Simulation summary

Calculations on cubic PbSe(100) grown on rock-salt MgO(100) with r2SCAN+rVV10 yield a work of separation of 0.477 J/m², a shortest distance across of 3.12 Å and an interface dipole of -0.122 eV.
Calculations on orthorhombic BaSiN2(010) grown on cubic Si(100), fit 2 with r2SCAN+rVV10 yield a work of separation of 0.517 J/m², a shortest distance across of 3.35 Å and an interface dipole of -2.95 eV.
Calculations on cubic ZrB12(100) grown on hexagonal Mg(10-10) with r2SCAN+rVV10 yield a work of separation of 2.83 J/m², a shortest distance across of 2.20 Å and a contact potential of 1.29 eV.
Calculations on columbite CaNb2O6(100) grown on rocksaline MgMoN2(0001) with r2SCAN+rVV10 yield a work of separation of 3.29 J/m², a shortest distance across of 2.05 Å and an interface dipole of -3.73 eV.